## Li5VP3 in Imm2
r²SCAN results
heat of formation: -0.76 eV per atom

## ZnMo4O8 in C2
r2SCAN+U results
net magnetization: 0.00 μB per atom

## γ-lithium iron dioxide
r2SCAN+U results
D_calc: 4.40 g/cm^3
signed distance to the hull of all other phases (positive above): -60 meV atom⁻¹
lab value: LiFeO2 (cubic, Fm-3m): density 4.368 g/cm³ (single crystal)

## ScTiCN in R3m
r²SCAN results
net magnetization: 0.00 μB per atom

## BiFe3O6 in C2/c
r2SCAN+U+rVV10 results
D_calc: 6.31 g/cm^3

## CdAlGeAs3 in C2
r2SCAN+rVV10 results
net magnetization: 0.00 μB per atom

## Mg2NbN3 in P21/c
r²SCAN results
D_calc: 4.83 g/cm^3
signed distance to the hull of all other phases (positive above): 11 meV atom⁻¹
atomization energy per atom: 5.27 eV per atom

## SrZn2AsP in P21/c
r²SCAN results
volume per atom: 21.4 A^3/atom

## Li10Ni4GeO11 in P-1
r2SCAN+U results
D_calc: 3.65 g/cm^3
signed distance to the hull of all other phases (positive above): 83 meV atom⁻¹

## cobalt ditelluride in P-3m1, reaction: uptake_S
the RPA on a reaction (on r2SCAN's orbitals) results
energy released on reaction with solid S (RPA): 0.40 eV per S atom

## ScInN2 in Pna21
r²SCAN results
D_calc: 5.22 g/cm^3
signed distance to the hull of all other phases (positive above): 150 meV atom⁻¹
atomization energy per atom: 4.99 eV per atom

## FeTe2 in Pa-3, (221) surface
r²SCAN results
surface energy: 0.45 J m⁻²